Simulation summary

Within r2SCAN+SOC, the point defect Bi_Sn (next to 1 Ge and 3 Sn) in monoclinic Sn5Ge2Si5 (#6) (substitution level 1/10) is found to have a DOS within ~0.4 eV of EF of 0.185 states/eV per atom.